formula  symmetry  functional  result
tetragonal VMnMgF₆  #102  HSE06  maximum magnitude of the atomic-sphere moment μ(Mn) 4.26 μ_B; maximum magnitude of the atomic-sphere moment μ(V) 2.28 μ_B
tetragonal CuPt₂Ge  #123  r²SCAN  Fermi-level DOS projected onto Pt 5d orbitals (per eV per Pt atom) 0.25; Fermi-level DOS projected onto Cu 3d orbitals (per eV per Cu atom) 0.18; Fermi-level DOS projected onto Ge 4s orbitals (per eV per Ge atom) 0.056; Fermi-level DOS projected onto Ge 4p orbitals (per eV per Ge atom) 0.38